DFT results

r2SCAN+rVV10 gives TaPtS4 in P2/m, No. 10 (constrained to the VPtS4 lattice) a mean distance to the nearest neighbour of 2.413 Å and a mean distance from the Ta site to its 6 nearest neighbours of 2.448 Å.
PBEsol gives Fe2PtAlC in P4/mmm, No. 123 (constrained to the Fe2NiAlC lattice) a mean distance to the nearest neighbour of 2.009 Å and a mean distance from the Pt site to its 2 nearest neighbours of 1.868 Å.
PBEsol gives MnCu4Al5 in P4/mmm, No. 123 (constrained to the MnCu4Zn5 lattice) a mean distance to the nearest neighbour of 2.562 Å and a mean distance from the Al site to its 12 nearest neighbours of 2.602 Å.
HSE06 gives Mg3Hg2SeTe4 in R3m, No. 160 (constrained to the Cd3Hg2SeTe4 lattice) a mean distance to the nearest neighbour of 2.792 Å and a mean distance from the Mg site to its 4 nearest neighbours of 2.798 Å.